First-principles data

## Au3Cu3Cs2S4 (space group P-1)
r2SCAN+rVV10 results
calculated density: 6.04 g cm⁻³
energy relative to competing phases: 23 meV per atom
cohesive energy of the solid: 3.70 eV per atom

## BaCHF2 (space group P-1)
r2SCAN+rVV10 results
calculated density: 4.35 g cm⁻³
energy relative to competing phases: 38 meV per atom
cohesive energy of the solid: 5.37 eV per atom

## Sn3Ag5Sr2 (space group Ibam)
DFT-r2SCAN results
calculated density: 7.14 g cm⁻³
energy relative to competing phases: 45 meV per atom
cohesive energy of the solid: 3.09 eV per atom
total density of states (TDOS) at E_F: 0.36 per eV per atom

## Zr4C3Bi2 (space group P-3m1)
r2SCAN+rVV10 results
calculated density: 8.23 g cm⁻³
energy relative to competing phases: -2 meV per atom
cohesive energy of the solid: 6.64 eV per atom
total density of states (TDOS) at E_F: 0.18 per eV per atom